Q: What does PBEsol give for the (101) surface of UBiTe (P4/nmm) (7.8 Å film)?
A: The mean distance to the nearest neighbour is 3.068 Å, the distance between the film's outermost nuclei is 6.779 Å and the shortest distance between two atoms is 3.046 Å.

Q: What does PBEsol give for a (100) slab of MoPt<sub>5</sub> (#65) (film thickness 7.8 Å)?
A: The surface energy is 2.42 J/m².

Q: What does MACE-MPA-0 (machine-learned potential) give for Br<sub>6</sub>PbTh (#163)?
A: The elastic constant C44 is 9.21 GPa, the highest zone-centre vibration of the computed cell is 209.7 cm⁻¹, the Poisson's ratio (Hill average) is 0.264, the longitudinal speed of sound in a polycrystal is 2.146 km/s, the transverse speed of sound in a polycrystal is 1.215 km/s and the elastic Debye temperature is 118.4 K.

Task: estimate the rVV10 result for antimony at the selenium position (site 7 of 7) in Mo<sub>3</sub>Se<sub>7</sub>TeV (#156) (3.57% Sb doping).
Answer: lattice constant a 3.402 Å, lattice constant c 26.27 Å, mean distance from the doped site to its 3 nearest neighbours 2.781 Å and change in volume per atom 0.493 %